Simulation summary

We ran r2SCAN molecular dynamics on the recoil ejection of N from the surface of clean TiN(100) surface (T = 0 K, cell area A = 0.71 nm², E_recoil = 9.635 eV, outward and ⊥ surface, outermost N bound to 5 substrate Ti atoms, single trajectory) and found that its perpendicular kinetic energy E⊥ of N at 4.76 fs is 8.65 eV, its perpendicular kinetic energy E⊥ of N at 9.96 fs is 6.63 eV, its perpendicular kinetic energy E⊥ of N at 14.99 fs is 4.63 eV, its perpendicular kinetic energy E⊥ of N at 22.7 fs is 2.44 eV, its perpendicular kinetic energy E⊥ of N at 33.5 fs is 1.22 eV and its perpendicular kinetic energy E⊥ of N at 45.77 fs is 0.75 eV.